DFT results

| Compound | Space group | System | Functional | Remark | Electron affinity [eV] |
|---|---|---|---|---|---|
| Bi2S2Se | - | two-dimensional structure | DFT (LDA) | - | 5.59 |
| KO | Cmce, #64 | (110)-oriented surface, 4.8 Å film | HISS | - | 0.62 |
| ScTaO4 | Pmn2_1, #31 | (100)-oriented surface, 7.8 Å film | HISS+SOC | - | 2.31 |
| Ag2HgSnS3Te | Cm | (010) surface, 12.3 Å film | HISS | - | 4.76 |
| CaMgSbI | R-3m, #166 | two-dimensional structure, 2 layers | r2SCAN+D3(BJ)-ATM+SOC | - | 3.56 |
| CdSnZn2Te4 | I-4, #82 | (100)-oriented surface, 13.0 Å film | HISS+SOC | doubtful: the cells may differ in a second way, such as a distortion that only some of them made, so their differences needn't come from the stated change | 4.08 |
| Y2HfO5 | Cmcm | (001) surface, 5.4 Å film | DFT-r2SCAN | - | 1.14 |
| CeO2 | - | thin (111)-oriented layer, about 9 Å thick | MS0 | - | 4.30 |
| Pb3Sn2Se2Te3 | R3m, #160 | (11-20)-oriented surface, 8.8 Å film | DFT-HSE06 | - | 3.56 |
| Zr2TiSe6 | - | two-dimensional structure | DFT-HSE06 | - | 5.07 |
| SrS3 | Aea2, #41 | (010)-oriented surface, 4.0 Å film | DFT-r2SCAN | - | 3.03 |
| NaHgF3 | R3c, #161 | (11-20)-oriented surface, 11.7 Å film | MS0 | - | 5.01 |
| Sc2Te3 | R-3c, #167 | (0001)-oriented surface, 13.2 Å film | LAK | - | 4.90 |
| Sr2TeH2 | I4/mmm, #139 | (100)-oriented surface, 8.2 Å film | DFT-PBEsol | - | 1.81 |
| PdCrO4 | I4_1md, #109 | (110)-oriented surface, 6.7 Å film | r2SCAN+rVV10 | - | 6.52 |
| NaRhS2 | P-3m1, #164 | (10-10)-oriented surface, 9.3 Å film | DFT-r2SCAN | - | 4.65 |
| CsRbSb2S4 | C2, #5 | (100)-oriented surface, 19.7 Å film | optPBE-vdW | - | 2.97 |
| BaGa3 | P6_3/mmc, #194 | (10-11)-oriented surface, 3.6 Å film | DFT-HSE06 | - | 3.51 |
| Ca2ZrO4 | Pbam, #55 | (010)-oriented surface, 19.6 Å film | HSEsol | - | 1.10 |
| KSmS2 | R-3m, #166 | (11-20)-oriented surface, 4.1 Å film | DFT-r2SCAN | - | 4.37 |
| Ga2BiSbO8 | Cmmm, #65 | (010)-oriented surface, 10.0 Å film | PBEsol+D3(BJ) | - | 7.16 |
| CdGa4Bi4S | R3m, #160 | (010)-oriented surface, 6.6 Å film | DFT-HSE06 | - | 3.95 |
| HfPt2S6 | R-3 | sheet, 1 layer | HSE06+D3 | - | 4.34 |
| CuI | - | two-dimensional structure | DFT (LDA) | - | 3.01 |
| Pb2RuBiO6 | - | thin (001)-oriented layer, about 8 Å thick (on the ordered crystal's own axes) | DFT-HSE06 | not the ground state; doubtful | 3.60 |
| AgPbSeF | P4/nmm | (101) surface, 11.2 Å film | DFT-PBEsol | - | 4.13 |
| Li2SrAsH | Cmcm, #63 | (100)-oriented surface, 6.3 Å film | SG4 | - | 2.37 |
| ScInGa2N4 | C2/m, #12 | (010)-oriented surface, 7.8 Å film | HSE03 | - | 4.41 |
| Hf2PtS3Se3 | - | two-dimensional structure | MS1 | - | 4.67 |
| CsPdO6I | P312, #149 | (11-20)-oriented surface, 10.3 Å film | DFT-r2SCAN | - | 5.58 |
| TiS2I2 | - | Cl substituting for S (Cl_S) (site 1 of 2) in a sheet, 1 in 12 | DFT-PBEsol | doubtful | 5.22 |
| Mg5S4Se | I4/mmm | (100) surface, 3.7 Å film | SG4 | - | 3.19 |